DFT results

With HISS, we obtain for O vacancy near the amorphous Al2O3/amorphous InGaZn4O7 interface (6.4 Å into the amorphous InGaZn4O7 from interface 1, total charge 0, reaction: the O vacancy + H2 → 2 H on its cations) (remark: one path at one site in one model; not checked against measurements) an E_IS − E(site⁰) − E(H2, gas) of 0.35 eV, an E_TS relative to neutral site + H2(g) of 1.46 eV and an E_FS − E(site⁰) − E(H2, gas) of 0.07 eV. With r²SCAN+rVV10, we obtain for a vacant O site near the interface of SiO2 on the (001) surface of Si0.75Ge0.25 strained to Si (0.1 Å into the amorphous SiO2 from interface 1, total charge 0, reaction: Si-Si + H2 → Si-H + H-Si) (remark: one path at one site in one model; not checked against measurements) an E_IS − E(site⁰) − E(H2, gas) of 0.15 eV, an E_TS relative to neutral site + H2(g) of 2.33 eV and an E_FS − E(site⁰) − E(H2, gas) of -0.34 eV. Calculations on an O vacancy near the interface in HfO2/SiO2/Si(001) (0.3 Å into the Si from interface 1, the upper (001) face of Si against SiO2, total charge 0, reaction: Si-Si + H2 → Si-H + H-Si) with r2SCAN (remark: one path at one site in one model; not checked against measurements) yield an E_IS − E(site⁰) − E(H2, gas) of -0.26 eV, an E_TS relative to neutral site + H2(g) of 2.10 eV and an E_FS − E(site⁰) − E(H2, gas) of 0.63 eV. Calculations on an O vacancy near the interface of amorphous Al2O3 on amorphous In3GaZn2O8 (1.4 Å into the amorphous Al2O3 from interface 2, total charge 0, reaction: the O vacancy + H2 → 2 H on its cations) with r2SCAN (remark: one path at one site in one model; the reactants have a lower arrangement; not checked against measurements) yield an E_IS − E(site⁰) − E(H2, gas) of 0.75 eV. With RPBE, we obtain for a regular Al-O bond near the interface of amorphous Al2O3 on β-Ga2O3(-201) (1.7 Å into the amorphous Al2O3 from interface 1, total charge 0, reaction: among the atoms of Al-O + H2, a step that breaks Al-O and forms Al-H) (remark: one path at one site in one model; an end point may not be fully relaxed; the path dips below its start; not checked against measurements) an E_IS − E(site⁰) − E(H2, gas) of 2.81 eV. With RPBE, we obtain for O vacancy near the amorphous Al2O3/amorphous InGa3Zn2O8 interface (5.1 Å into the amorphous Al2O3 from interface 2, total charge 0, reaction: the O vacancy + H2 → 2 H on its cations) (remark: one path at one site in one model; the reactants have a lower arrangement; not checked against measurements) an E_IS − E(site⁰) − E(H2, gas) of 1.05 eV. With HSE06, we obtain for V_O near the Si4O5N2/Si(001) interface (0.8 Å into the amorphous Si4O5N2 from interface 1, total charge 0, reaction: among the atoms of Si-Si + H2, a step that breaks H-H and forms Si-H and Si-H) (remark: one path at one site in one model; not checked against measurements) an E_IS − E(site⁰) − E(H2, gas) of 0.44 eV and an E_FS − E(site⁰) − E(H2, gas) of -1.77 eV. With r²SCAN+rVV10, we obtain for a regular Si-Si bond near the interface of SiO2 on Si0.5Ge0.5(001) strained to Si (1.6 Å into the Si0.5Ge0.5 from interface 1, total charge 0, reaction: Si-Si + H2 → Si-H + H-Si) (remark: one path at one site in one model; the reactants have a lower arrangement; not checked against measurements) an E_IS − E(site⁰) − E(H2, gas) of 0.71 eV. Calculations on O vacancy near the amorphous Al2O3/amorphous InGaZnO4 interface (1.6 Å into the amorphous InGaZnO4 from interface 2, total charge 0, reaction: the O vacancy + H2 → 2 H on its cations) with r2SCAN (remark: one path at one site in one model; not checked against measurements) yield an E_IS − E(site⁰) − E(H2, gas) of 0.64 eV, an E_TS relative to neutral site + H2(g) of 1.83 eV and an E_FS − E(site⁰) − E(H2, gas) of 0.89 eV. With HISS, we obtain for an O vacancy near the interface of SiO2 on the polar faces of Al0.25Ga0.75N (1.0 Å into the amorphous SiO2 from interface 1, the metal face, (0001), of Al0.25Ga0.75N against SiO2, total charge 0, reaction: the O vacancy + H2 → 2 H on its cations) (remark: one path at one site in one model; the reactants have a lower arrangement; not checked against measurements) an E_IS − E(site⁰) − E(H2, gas) of 0.58 eV. Calculations on an O vacancy near the interface of SiO2 on 4H-SiC, polar (0001)/(000-1) faces (5.2 Å into the amorphous SiO2 from interface 1, the Si face, (0001), of 4H-SiC against SiO2, total charge 0, reaction: Si-Si + H2 → Si-H + H-Si) with r²SCAN+rVV10 (remark: one path at one site in one model; not checked against measurements) yield an E_IS − E(site⁰) − E(H2, gas) of -0.03 eV, an E_TS relative to neutral site + H2(g) of 1.98 eV and an E_FS − E(site⁰) − E(H2, gas) of -1.27 eV. Calculations on a regular Hf-O bond near the interface of orthorhombic Hf0.5Zr0.5O2(100) on amorphous SiO2 (0.2 Å into the orthorhombic Hf0.5Zr0.5O2 from interface 1, total charge 0, reaction: Hf-O + H2 → Hf-H + H-O) with r2SCAN (remark: one path at one site in one model; not checked against measurements) yield an E_IS − E(site⁰) − E(H2, gas) of -0.06 eV, an E_TS relative to neutral site + H2(g) of 2.37 eV and an E_FS − E(site⁰) − E(H2, gas) of 0.43 eV. Calculations on O vacancy near the amorphous HfO2/amorphous In3GaZn2O8 interface (1.2 Å into the amorphous In3GaZn2O8 from interface 1, total charge 0, reaction: the O vacancy + H2 → 2 H on its cations) with HSE06 (remark: one path at one site in one model; not checked against measurements) yield an E_IS − E(site⁰) − E(H2, gas) of 0.40 eV, an E_TS relative to neutral site + H2(g) of 1.49 eV and an E_FS − E(site⁰) − E(H2, gas) of -0.05 eV. With HISS, we obtain for a regular Hf-O bond near the interface of amorphous HfO2 on monolayer MoS2 (2.1 Å into the amorphous HfO2 from interface 1, total charge 0, reaction: Hf-O + H2 → Hf-H + H-O) (remark: one path at one site in one model; not checked against measurements) an E_IS − E(site⁰) − E(H2, gas) of 0.49 eV, an E_TS relative to neutral site + H2(g) of 1.22 eV and an E_FS − E(site⁰) − E(H2, gas) of 0.90 eV. Calculations on a regular Hf-O bond near the interface of HfO2 on Si(001) (1.7 Å into the amorphous HfO2 from interface 1, the upper (001) face of Si against HfO2, total charge 0, reaction: among the atoms of Hf-O + H2, a step that breaks Si-O and H-H and forms Si-H, O-Hf and O-H) with RPBE (remark: one path at one site in one model; an end point may not be fully relaxed; the path dips below its start; not checked against measurements) yield an E_IS − E(site⁰) − E(H2, gas) of 0.69 eV. With HISS, we obtain for an O vacancy near the interface of amorphous Al2O3 on bixbyite In2O3(001) (2.4 Å into the bixbyite In2O3 from interface 1, total charge 0, reaction: the O vacancy + H2 → 2 H on its cations) (remark: one path at one site in one model; not checked against measurements) an E_IS − E(site⁰) − E(H2, gas) of 1.38 eV and an E_TS relative to neutral site + H2(g) of 1.78 eV.